Simulation summary

1. scheelite-type IO4Rb: PBE magnetic moment per atom 0.00 μB per atom